First-principles data

Compound & Space group & Functional & Distance to the next valence band [eV] \\
\hline
CsTa3O6(SeO3)2 & P-3m1 & r2SCAN & 0.04 \\
C$_{22}$H$_{13}$F & P2$_{1}$, no. 4 & r²SCAN+rVV10 & 0.00 \\
Rb4PdSi2O7 & P-1 & r2SCAN & 0.10 \\
C$_{18}$H$_{15}$FN$_{2}$O$_{2}$ & P-1, no. 2 & r²SCAN+rVV10 & 0.28 \\
Sn$_{2}$Bi$_{2}$Te$_{2}$S$_{3}$ & P-3m1, no. 164 & r²SCAN+rVV10 & 0.79 \\
Sm(BH$_4$)$_3$ & No. 226 & r2SCAN & 0.00 \\
lithium niobium selenide LiNbSe$_{3}$ & Cc, no. 9 & r2SCAN & 0.37 \\
Ra$_{2}$RbIO$_{6}$ & R-3, no. 148 & r2SCAN & 0.09 \\
YOAt & P4/nmm & r²SCAN+rVV10 & 0.00 \\
NbSeO$_{5}$ & P1, no. 1 & r²SCAN+rVV10 & 0.20 \\
C$_{4}$H$_{7}$ON & P-1, no. 2 & r²SCAN+rVV10 & 0.02 \\
C$_{5}$H$_{4}$N$_{2}$O$_{2}$ & Pnma, no. 62 & r²SCAN+rVV10 & 0.00 \\
francium lithium yttrium iodide Fr$_{2}$LiYI$_{6}$ & Fm-3m, no. 225 & r²SCAN+rVV10 & 0.00 \\
CaCsI$_{2}$Cl & P4/mmm, no. 123 & r²SCAN+rVV10 & 0.22 \\
Nd3N2SeBr & Pnma & r²SCAN+rVV10 & 0.00 \\
strontium calcium uranium oxide SrCaU$_{2}$O$_{8}$ & R-3m, no. 166 & r2SCAN & 0.01 \\